{"compound": "zb-GaN:Ca,Hf with Ca on 12.5% and Hf on 12.5% of cation sites", "system": "zero stress, one Ga36Ca6Hf6N48 special quasirandom structure (SQS)", "method": "r2SCAN+rVV10", "effective coordination number of nitrogen": 3.7, "mean interatomic distance from N to its bonded neighbors [angstrom]": 1.983}
{"compound": "SiH3 on the Ni/Si-terminated (111) surface of NiSi", "method": "RPBE//rev-vdW-DF2", "remark": "the same calculation in rev-vdW-DF2 missed its lab check", "formation energy (reference species: SiH4(g), H2(g)) [eV]": -0.53}
{"compound": "Br2-induced oxidation in water of the Ge–Te linkage in a GeH2(OH)–TeGeH3 cluster representing GeTe", "system": "3 extra explicit H2O, [etchant] = 1 M, multistep oxidation pathway", "method": "ωB97M-V/C-PCM//B3LYP-D4", "remark": "this method missed its lab check", "reactant-complex free energy at 25 °C, referenced to the free reactants [kJ/mol]": 54.9, "ΔG (separated reactants → intermediate, bond uncleaved, T = 25 °C) [kJ/mol]": -30.4, "ΔG_PC relative to isolated reactants (T = 25 °C) [kJ/mol]": -121.1}
{"compound": "wurtzite-phase AlN in which 12.5% of the cations are replaced by magnesium and 12.5% by zirconium, with the substituents filling neighboring basal cation layers one by one", "system": "Al36Mg6Zr6N48 supercell, cell shape and volume relaxed to zero stress", "method": "r2SCAN+rVV10", "cell volume divided by the number of cation sites [Å3]": 22.48, "lattice parameter ratio c/a": 1.616, "mean dimensionless internal parameter, u": 0.3799}
{"compound": "lone nickel atom on a free-standing one-layer 1T-PtS2 membrane with one missing S atom in the top face", "system": "relaxed adsorption geometry, approach from above", "method": "r2SCAN+rVV10", "atoms-in-molecules (AIM) charge on Ni [e]": 0.38, "Hirshfeld moment on Ni [Bohr magnetons]": 0.00, "total magnetization [Bohr magnetons]": 0, "minimum Ni–Pt separation [angstrom]": 2.39}
{"compound": "t-zirconia", "system": "Pd replacing Zr, each chemical potential set to the energy per atom of the pure element", "method": "r2SCAN with HSE06 band edges", "remark": "not checked against measurements", "defect formation energy E^f for a mid-gap Fermi level [eV]": 10.99, "preferred defect charge q with the electron chemical potential at mid-gap [e]": -2}
{"compound": "[Fe(H2O)6]³⁺(aq) + C2O4²⁻(aq) ⇌ [Fe(C2O4)(H2O)4]⁺(aq) + 2 H2O", "system": "ligand, in any protonation state: oxalate", "method": "r2SCAN-D4/SMD//B3LYP-D4 with no outer waters", "remark": "the same calculation in ωB97M-V/SMD missed its lab check; the method's mean absolute error on like measurements is 8.8 log units", "base-10 logarithm of the binding constant K at 25 °C": 28.5}
{"compound": "vdW heterobilayer (top layer HfSe2, bottom layer ZrSe2, 0° twist, AbC BcA stacking)", "system": "bottom-up stacking notation, uppercase anions, strained into a commensurate 1×1 cell", "method": "optB86b-vdW", "remark": "not checked against measurements", "calculated bandgap energy [eV]": 0.27}